Relaxed structures from a DFT study of an O vacancy near the interface of monoclinic ZrO2(001) on amorphous SiO2

They can include metastable forms and reference structures, such as a clean host or a free molecule. Learned potentials proposed many of the starting structures, and made any amorphous part.

A periodic cell (O355Si78Zr100, charge +1, net moment 1 μB), relaxed in HSE06:
533
Lattice="11.6852 11.6515 0 -11.4247 11.6515 0 0 0 26.6745" pbc="T T T"
O -0.941 1.835 0.144
O 0.541 4.097 0.093
O 2.719 8.719 0.119
O -3.544 8.902 0.136
O 7.998 8.886 0.114
O 3.498 11.416 0.109
O -8.017 11.458 0.081
O -0.812 13.457 0.141
O 0.662 15.758 0.089
O 3.025 20.369 0.117
O 1.175 6.737 0.182
O 1.312 18.465 0.235
O 6.362 15.833 0.356
O -5.158 15.878 0.379
O -1.701 17.005 0.541
O 0.725 21.035 0.531
O -1.811 5.345 0.58
Zr -5.749 11.495 0.647
O -3.847 11.914 0.625
O 7.656 11.92 0.646
O 2.953 13.949 0.557
O -8.608 13.97 0.591
Zr 5.774 11.5 0.684
O -6.093 7.094 0.817
O 5.349 7.123 0.82
Zr 3.67 18.477 1.012
Zr -1.344 20.723 0.996
Zr -1.464 9.031 1.071
Zr 0.81 2.24 1.282
Zr -3.725 4.51 1.288
Zr 3.494 6.87 1.256
Zr 0.944 13.902 1.27
Zr -3.551 16.162 1.306
Zr 9.335 12.44 1.44
Zr 4.912 14.868 1.432
Zr -2.202 12.445 1.471
Zr -6.603 14.878 1.466
Zr 0.13 5.613 1.63
Zr -9.105 10.19 1.575
Zr 2.436 10.21 1.571
Zr 0.269 17.289 1.613
Zr -4.689 8.05 1.689
Zr 6.841 8.044 1.682
O 3.678 4.946 1.776
O -10.203 11.968 1.812
O 1.339 11.958 1.805
O 3.807 16.581 1.806
O -5.637 9.833 1.884
O 5.915 9.814 1.917
O -3.022 14.345 1.872
O 8.523 14.353 1.851
O -0.698 19.067 2.043
O -0.746 7.416 2.093
O 10.199 10.779 2.434
O -5.904 13.117 2.393
O 5.633 13.112 2.393
O -3.755 6.215 2.492
O -1.358 10.782 2.466
O -3.651 17.876 2.482
O 0.924 3.823 2.59
O 3.321 8.441 2.598
O -8.241 8.451 2.601
O 1.043 15.472 2.579
O 8.673 8.726 2.735
O -0.625 1.751 2.786
O 1.786 6.334 2.818
O -2.844 8.707 2.772
O -7.665 11.05 2.826
O -0.489 13.404 2.786
O 1.866 17.974 2.829
O 3.882 11.038 2.852
O -5.052 15.682 2.888
O 6.499 15.686 2.874
O -1.029 16.811 3.244
O -1.133 5.157 3.266
O 1.278 9.818 3.318
O -3.228 12.21 3.329
O 8.327 12.21 3.313
O -7.831 14.548 3.285
O 3.694 14.527 3.269
O 1.397 21.475 3.288
O 5.91 7.643 3.507
O -5.618 7.656 3.522
Zr -11.192 11.649 3.703
Zr 0.355 11.652 3.716
Zr 7.342 13.961 3.742
Zr 2.786 16.309 3.743
Zr -1.847 18.689 3.748
Zr 2.643 4.638 3.78
Zr -1.975 7.021 3.776
Zr -6.669 9.438 3.781
Zr 4.904 9.451 3.808
Zr -4.206 13.957 3.759
Zr -2.809 10.387 4.144
Zr 8.748 10.389 4.122
Zr -7.416 12.714 4.063
Zr 4.133 12.724 4.066
Zr -0.609 3.375 4.209
Zr -5.184 5.746 4.204
Zr 1.763 8.022 4.199
Zr -0.474 15.045 4.197
Zr -5.051 17.393 4.214
Zr 1.925 19.661 4.158
O -9.465 12.451 4.446
O 4.362 5.438 4.506
O -4.832 10.109 4.497
O 6.725 10.102 4.505
O 2.085 12.444 4.451
O 4.502 17.078 4.516
O -2.615 3.05 4.554
O -0.226 7.588 4.642
O -2.483 14.706 4.56
O -0.097 19.26 4.599
O 1.31 3.669 5.149
O -0.926 10.65 5.093
O 10.625 10.653 5.072
O -5.527 12.988 5.074
O 6.029 12.991 5.069
O 1.437 15.326 5.141
O -3.153 17.642 5.147
O -3.279 5.985 5.151
O -7.887 8.332 5.188
O 3.655 8.339 5.189
O -0.293 1.476 5.387
O -2.502 8.443 5.427
O -7.116 10.809 5.386
O 4.448 10.811 5.408
O -0.168 13.129 5.386
O -4.747 15.459 5.443
O 6.809 15.456 5.434
O 2.235 17.773 5.445
O -2.374 20.1 5.408
O 2.098 6.113 5.454
O 8.353 11.406 5.95
O -7.804 13.72 5.943
O 3.748 13.722 5.942
O 1.505 20.705 5.941
O -0.976 4.427 5.997
O 1.368 9.047 5.973
O -3.204 11.403 5.964
O -0.845 16.089 5.988
O -5.549 6.655 6.084
O 6.001 6.663 6.082
Zr 1.613 1.74 6.345
Zr -5.213 11.044 6.346
Zr 1.738 13.399 6.341
Zr -3.007 4.082 6.404
Zr 3.963 6.407 6.431
Zr -0.617 8.679 6.423
Zr 6.351 11.048 6.356
Zr -2.87 15.737 6.406
Zr 4.095 18.055 6.424
Zr -0.474 20.331 6.391
Zr 10.111 12.068 6.747
Zr 0.773 5.102 6.843
Zr -3.799 7.403 6.835
Zr -8.419 9.73 6.781
Zr 3.139 9.738 6.795
Zr -1.443 12.074 6.755
Zr -6.069 14.424 6.759
Zr 5.486 14.425 6.753
Zr 0.911 16.757 6.826
Zr -3.661 19.059 6.832
O -4.765 9.198 7.149
O -9.386 11.534 7.079
O 2.167 11.537 7.084
O 4.412 4.577 7.185
O 6.792 9.199 7.152
O -2.367 13.912 7.189
O 9.188 13.907 7.185
O 4.545 16.225 7.186
O -0.133 6.908 7.301
O -0.002 18.563 7.282
O -0.603 10.369 7.689
O -5.183 12.715 7.696
O 6.373 12.715 7.694
O -0.469 22.016 7.673
O 1.651 3.387 7.758
O -2.929 5.708 7.807
O -7.529 8.028 7.8
O 4.026 8.028 7.804
O 1.782 15.041 7.754
O -2.796 17.362 7.809
O 0.119 1.284 8.001
O -6.715 10.595 7.976
O 4.842 10.593 7.986
O 0.247 12.94 8.001
O -4.333 15.298 8.046
O 7.222 15.295 8.038
O 2.481 5.955 8.088
O -2.11 8.249 8.095
O 2.612 17.606 8.079
O -1.981 19.899 8.081
O 2.146 21.024 8.536
O 2.022 9.379 8.552
O -2.544 11.737 8.56
O 9.008 11.729 8.551
O -7.12 14.107 8.579
O 4.435 14.105 8.577
O -0.324 4.74 8.667
O -4.845 7.091 8.725
O 6.709 7.088 8.724
O -0.194 16.394 8.659
Zr -10.45 11.201 8.932
Zr 1.103 11.207 8.938
Zr 3.35 4.244 9.033
Zr -5.835 8.882 8.995
Zr 5.721 8.878 9.001
Zr -3.445 13.545 8.961
Zr 8.11 13.539 8.955
Zr 3.481 15.895 9.026
Zr -1.24 6.564 9.141
Zr -1.107 18.218 9.129
Zr -6.689 12.259 9.326
Zr 4.864 12.26 9.328
Zr 0.157 2.917 9.425
Zr -2.106 9.925 9.401
Zr 9.451 9.919 9.393
Zr 0.286 14.577 9.423
Zr -4.399 5.251 9.476
Zr 2.508 7.622 9.502
Zr -4.27 16.905 9.484
Zr 2.642 19.271 9.49
O -8.696 11.903 9.706
O 2.858 11.905 9.71
O -4.097 9.602 9.783
O 7.459 9.598 9.782
O -1.839 2.436 9.93
O -1.708 14.095 9.935
O -6.283 16.579 9.921
O 5.274 16.581 9.912
O 0.536 7.156 9.978
O 0.669 18.807 9.967
O -0.226 10.226 10.239
O -0.095 21.876 10.233
O -4.797 12.51 10.297
O 6.758 12.505 10.294
O 2.023 3.209 10.353
O -2.54 5.409 10.432
O -7.113 7.809 10.425
O 4.44 7.806 10.434
O 2.153 14.861 10.35
O -2.411 17.074 10.447
O 0.477 0.989 10.608
O -6.36 10.307 10.564
O 5.197 10.301 10.57
O 0.606 12.643 10.608
O -4.02 14.967 10.584
O 7.533 14.963 10.574
O 2.865 5.635 10.688
O 2.997 17.289 10.677
O -1.774 7.955 10.803
O -1.641 19.614 10.788
O -7.077 13.288 11.107
O 4.479 13.286 11.107
O 2.253 20.565 11.141
O 2.12 8.91 11.154
O -2.52 11.041 11.188
O 9.038 11.039 11.184
O -0.224 3.903 11.3
O -0.091 15.561 11.298
Zr -2.274 3.651 11.638
O -4.803 6.185 11.579
Zr -9.089 12.864 11.585
Zr 2.466 12.865 11.588
Zr -2.14 15.305 11.648
O -4.678 17.834 11.583
Zr 4.745 5.964 11.69
Zr -4.436 10.542 11.666
Zr 7.123 10.538 11.666
Zr 4.88 17.619 11.679
Zr 0.109 8.309 11.775
Zr -5.254 13.873 11.837
Zr 6.302 13.87 11.831
Zr 0.246 19.963 11.764
Zr -7.683 9.541 11.934
Zr 3.872 9.539 11.943
Zr -0.723 11.627 11.89
Zr 10.834 11.624 11.889
Zr 1.56 4.627 12.085
Zr 1.697 16.282 12.078
O -3.967 8.838 12.436
O 7.595 8.831 12.432
O -8.51 11.228 12.37
O 3.049 11.229 12.371
Zr -3.09 7.101 12.474
O 5.168 15.529 12.538
Zr -2.949 18.746 12.459
O 1.467 6.925 12.619
O -6.392 15.528 12.555
O 1.607 18.586 12.617
O -0.47 9.912 12.737
O -0.336 21.56 12.736
O 2.565 2.912 12.904
O -4.179 12.34 12.931
O 7.378 12.339 12.928
O -1.734 13.3 12.88
O 9.823 13.298 12.876
O 2.702 14.568 12.904
O -7.535 7.778 13.039
O -2.141 4.988 13.126
O 4.008 7.776 13.051
O -6.064 10.612 13.136
O 5.496 10.613 13.138
O -3.753 14.74 13.092
O 7.804 14.74 13.082
O -1.995 16.623 13.149
O -10.736 12.274 13.22
O 0.826 12.278 13.212
O -0.856 18.76 13.239
O 3.299 5.449 13.33
O -0.996 7.116 13.266
O 3.439 17.103 13.315
Si 2.722 6.94 13.635
O -6.627 13.258 13.648
O 4.929 13.264 13.646
Si -7.401 14.764 13.598
Si 4.163 14.774 13.59
Si 2.866 18.595 13.627
O 0.456 4.824 13.684
Si -3.135 13.367 13.703
Si 8.422 13.369 13.697
O 0.603 16.477 13.681
Si -0.903 5.613 13.985
Si -0.754 17.27 13.988
O 1.591 9.886 14.312
Si -6.372 11.713 14.281
Si 5.184 11.718 14.278
O 1.733 21.541 14.313
O -3.254 18.654 14.442
O -3.416 7.011 14.455
Si -10.726 11.349 14.534
Si 0.827 11.351 14.525
O 2.291 7.471 15.107
O -0.686 11.085 15.089
O 10.879 11.069 15.115
O -7.627 11.18 15.102
O 3.927 11.178 15.094
O -7.5 15.194 15.107
O 4.088 15.228 15.092
O 2.45 19.124 15.103
O -3.216 13.339 15.327
O 8.337 13.352 15.319
O -5.278 11.903 15.44
O 6.273 11.916 15.44
O -1.104 5.358 15.573
Si 1.633 8.873 15.592
O -2.472 9.159 15.644
O -0.914 17.053 15.587
Si 1.781 20.521 15.588
O 9.095 9.147 15.667
O -9.923 12.015 15.793
O 1.628 12.01 15.788
Si -3.221 7.724 15.876
Si -3.081 19.361 15.868
O 0.104 8.765 16.088
Si -1.102 9.867 16.085
O 0.248 20.381 16.06
Si -0.949 21.49 16.102
Si 2.926 11.202 16.342
Si -4.525 13.04 16.289
Si 7.033 13.051 16.285
Si -8.628 11.207 16.351
O 6.889 7.921 16.514
O -5.416 14.393 16.501
O 6.136 14.398 16.516
O -4.657 7.94 16.56
Si -6.807 15.242 16.552
Si 4.745 15.251 16.553
O -9.028 9.663 16.707
O 2.529 9.66 16.7
O 4.785 5.163 16.865
O 4.898 16.816 16.902
O -2.392 6.925 17.044
Si -1.197 5.844 17.108
Si -1.051 17.511 17.129
O -2.28 18.553 17.051
O 0.213 6.514 17.53
O -1.26 10.492 17.548
O 3.635 14.601 17.52
O 10.359 10.421 17.586
O -7.998 11.962 17.618
O 3.553 11.954 17.61
O -7.89 14.611 17.559
O 0.322 18.219 17.608
O -6.898 7.739 17.727
O 4.655 7.742 17.692
O -4.216 12.417 17.747
O 7.369 12.419 17.731
Si -5.404 8.375 17.905
Si 6.153 8.379 17.856
Si 4.245 6.195 17.996
O -5.207 9.969 18.02
O 6.373 9.969 17.96
Si 4.367 17.848 18.037
O 2.667 6.058 18.225
O -1.439 4.706 18.277
O -1.284 16.345 18.275
O 2.785 17.741 18.265
Si -8.331 13.332 18.423
Si 3.218 13.33 18.404
O 1.522 1.69 18.759
Si 1.207 6.42 18.79
Si -4.482 11.189 18.798
Si 7.095 11.178 18.762
O 1.65 13.333 18.759
Si 1.332 18.091 18.855
Si -1.429 10.745 19.117
Si 10.149 10.721 19.144
O 5.022 5.729 19.331
O -4.858 7.752 19.312
O 6.707 7.763 19.263
O -3.024 10.829 19.429
O 8.544 10.81 19.408
O 5.144 17.373 19.369
O -0.631 12.088 19.511
O 10.932 12.084 19.507
O 1.276 7.829 19.557
Si -0.749 4.425 19.749
O -7.421 13.383 19.741
O 4.149 13.391 19.705
O 1.394 19.468 19.678
O 0.624 5.292 19.794
Si -0.609 16.064 19.756
O 0.763 16.925 19.822
Si 0.395 1.489 19.908
O -0.729 9.534 19.938
O 6.03 11.519 19.926
Si 0.529 13.132 19.912
O -5.529 11.543 19.977
O -0.599 21.191 20.028
O -0.375 2.892 20.052
Si 6.191 6.499 20.118
O -0.237 14.534 20.073
Si -5.372 6.483 20.168
O -4.132 5.495 20.413
O 1.838 10.208 20.435
O -4.002 17.158 20.377
Si 0.718 9.025 20.454
O -9.727 10.209 20.519
Si 0.842 20.675 20.567
Si 4.987 12.459 20.712
Si -6.592 12.461 20.765
O -1.712 4.856 20.981
O -1.592 16.5 20.972
O -10.242 12.645 21.259
O 1.324 12.613 21.254
O 5.514 6.907 21.548
O 3.839 11.629 21.542
Si -3.175 5.018 21.619
O -6.04 6.869 21.603
Si -9.347 11.328 21.64
Si 2.242 11.298 21.579
O -7.743 11.646 21.604
O 5.951 13.411 21.577
Si -3.055 16.684 21.592
O -5.645 13.414 21.656
O 0.551 8.548 21.999
O -6.17 15.943 22.037
O 5.407 15.903 22.107
O 0.686 20.228 22.123
O 7.916 15.248 22.199
O -3.668 15.275 22.186
Si -5.18 14.726 22.441
Si 6.408 14.678 22.443
Si 5.094 5.787 22.629
Si 5.221 17.403 22.695
O -3.082 17.863 22.731
O -3.186 6.178 22.777
O 1.821 10.604 23.011
O -9.818 10.699 23.083
O 3.591 5.878 23.178
O 3.726 17.512 23.239
Si 0.86 9.326 23.373
Si 0.9 21.075 23.483
O -5.378 17.596 23.927
O -5.483 5.909 23.973
O 6.225 14.143 23.972
O -5.392 14.329 24.005
Si -3.947 18.322 24.035
O -0.53 21.558 24.041
Si -4.066 6.645 24.072
O -0.495 9.785 24.088
O -4.302 8.222 24.314
O 7.223 8.241 24.299
O 1.536 8.264 24.41
O -1.082 12.243 24.435
O 10.388 12.348 24.439
O -0.179 2.991 24.509
O 1.714 4.766 24.477
O -0.1 14.623 24.523
O 1.861 16.316 24.461
Si 3.215 5.276 24.624
O -3.017 10.404 24.599
O 8.393 10.489 24.571
O 3.705 13.099 24.679
O -7.884 13.286 24.71
Si 3.368 16.83 24.67
O 1.486 20.146 24.671
O -0.609 17.164 24.842
O -0.751 5.521 24.866
Si -1.485 10.74 24.916
Si 9.92 10.854 24.887
Si 4.982 14.099 24.981
Si -6.6 14.257 25.046
O 4.315 15.559 25.037
Si 0.33 4.374 25.169
O -7.256 15.757 25.198
Si 0.468 16.009 25.15
Si -0.331 1.614 25.306
Si -4.115 9.47 25.35
Si 7.379 9.483 25.348
Si -0.198 13.237 25.303
O -3.181 17.736 25.338
O -3.309 6.076 25.396
O 3.257 6.574 25.638
O -5.43 10.323 25.725
Si 1.979 7.675 25.811
O 6.046 10.274 25.776
O -10.249 12.746 25.772
O 1.311 12.738 25.766
Si -1.646 17.901 25.837
O 3.578 17.864 25.84
Si -1.773 6.256 25.884
Si -8.614 12.804 26.085
Si 2.941 12.759 26.071
O -1.201 19.411 26.087
O -1.321 7.756 26.151
Si 1.525 19.947 26.271
O 5.402 13.498 26.446
O -1.286 10.721 26.525
O 10.053 10.836 26.507
O -6.143 13.58 26.46
